DFT results

Task: estimate the HSE06 result for SrMn₂As₂ in P-3m1 (in the unit cell of SrMn₂P₂) (remark: doubtful: it relaxed to a cell whose proportions differ from the given one's by over 8%).
Answer: lowest optical phonon at the zone centre (negative if imaginary) 99.26 cm⁻¹

Q: What does HSE06 give for Ti2RuSi2 in Immm?
A: The lowest optical phonon at the zone centre (negative if imaginary) is 150.1 cm⁻¹.

Task: estimate the PBEsol result for CrMo₂Pt₆Zn₃ in Cmmm (remark: not the ground state).
Answer: lowest optical phonon at the zone centre (negative if imaginary) 87.46 cm⁻¹

Q: What does HSE06+D3 give for Bi₂OS₂ in P4/nmm ((110) biaxial strain, ε = -1.5%)?
A: The lowest optical phonon at the zone centre (negative if imaginary) is 26.73 cm⁻¹.

Q: What does PET-MAD-S 1.6+D3(BJ) (machine-learned potential) give for SO₂ in Pmc2₁?
A: The lowest optical phonon at the zone centre (negative if imaginary) is -70.44 cm⁻¹.

Q: What does PBEsol give for Mg₃Hg₂Se₅ in R3m?
A: The lowest optical phonon at the zone centre (negative if imaginary) is 17.46 cm⁻¹.

Task: estimate the r2SCAN result for CdHg₂ZnS₄ in R3m.
Answer: lowest optical phonon at the zone centre (negative if imaginary) 20.74 cm⁻¹

Task: estimate the r2SCAN result for hcp Fe in P63/mmc (+1.5% shear strain between [0001] and [1-100]).
Answer: lowest optical phonon at the zone centre (negative if imaginary) 243.8 cm⁻¹

Task: estimate the r2SCAN result for MgLaAg₂Al in I-4m2 (in the unit cell of MgLaCu₂Al).
Answer: lowest optical phonon at the zone centre (negative if imaginary) 90.79 cm⁻¹

Q: What does r2SCAN give for PbGeTe₄ in I422 ((001) biaxial strain, ε = +1%)?
A: The lowest optical phonon at the zone centre (negative if imaginary) is -115.5 cm⁻¹.

Q: What does PET-OMAD-S+D3(BJ) (machine-learned potential) give for CdMg₂Se₂Te in Cmc2₁?
A: The lowest optical phonon at the zone centre (negative if imaginary) is 31.49 cm⁻¹, the mean lattice thermal conductivity at 300 K is 2.431 W/(m K) and the mean lattice thermal conductivity at 300 K with a single isotope of each element is 2.469 W/(m K).

Task: estimate the MACE-MPA-0 (machine-learned potential) result for Hf₂GaN in R3m.
Answer: lowest optical phonon at the zone centre (negative if imaginary) 81.87 cm⁻¹

Q: What does PET-OMat-S (machine-learned potential) give for In₂PSb in C2/m?
A: The lowest optical phonon at the zone centre (negative if imaginary) is 60.44 cm⁻¹.

Task: estimate the PBEsol result for half-Heusler ZrRhBi ((001) biaxial strain, ε = +1%).
Answer: lowest optical phonon at the zone centre (negative if imaginary) 154.8 cm⁻¹

Task: estimate the PBEsol result for SnPb₃C₂Ge₂ in Pmm2 ((001) biaxial strain, ε = +0.8%).
Answer: lowest optical phonon at the zone centre (negative if imaginary) 27.10 cm⁻¹

Task: estimate the rVV10 result for HfAs₂O₆F₂ in P-3m1.
Answer: lowest optical phonon at the zone centre (negative if imaginary) -45.77 cm⁻¹